Calculated properties

Within r2SCAN+rVV10, GaN(0001) with OH on three of every four top Ga atoms and H2O on the fourth, with adsorbed NF3 (molecular adsorption, coverage 0.95 nm⁻²) (remark: the slab has an unscreened polarization field; the surface is metastable, as it has a lower form; at best metastable, as a reacted form is lower in r2SCAN+rVV10) is found to have an O-H(surf)···N hydrogen bond length (shortest, H···N) of 2.20 Å and a largest change in F-N bond length on adsorption of -0.004 Å.